First-principles data

* PbCeBr6 (space group R-3, No. 148): r2SCAN+rVV10 mh* (ab plane) 3.0 m_0, m*h,∥c 2.2 m_0
* Cs4AgBr3 (space group Cmmm, No. 65): r2SCAN+rVV10 m*h,∥c 1.3 m_0, hole effective mass along the b axis 13 m_0
* BaNiCo2F8 (space group P-1, No. 2): r2SCAN+U hole mass 6° off [110] 23 m_0
* C5H6S4 (space group C2/c, No. 15): r2SCAN+rVV10 hole effective mass along the b axis 9.1 m_0, hole effective mass at 18° from the c axis 11 m_0, hole effective mass mh* at 18° from the (100) normal 16 m_0